Simulation summary

| Compound | Functional | Remark | Activation energy from the adsorbed reactant [eV] |
|---|---|---|---|
| SiBrCl3* → SiCl3* + Br* on the Si-terminated TaSi2(10-12) surface | RPBE//rev-vdW-DF2 | the reactant is unbound in this method, so this means little | 0.65 |